Simulation summary

In₄SSe₂Te [P3m1]
functional: PBEsol+D3(BJ)
E_form: -0.40 eV atom⁻¹

BaCaO₈W₂ [I4̄], under 15 GPa pressure
functional: r2SCAN
lattice constant a: 5.261 Å
c: 11.14 Å
crystallographic density Dx: 7.247 g/cm³
average nearest-neighbour interatomic distance: 1.888 Å

Se₄VZr [P4/mmm]
functional: PW91
total magnetic moment per atom: 0.32 μB per atom

KLiBi2O6 [R32], -3% uniaxial strain along [1-100], other dimensions held
functional: PBEsol
average nearest-neighbour interatomic distance: 2.132 Å
smallest first-neighbour distance of bismuth: 2.080 Å
maximum first-shell Bi–neighbour separation r_max: 2.136 Å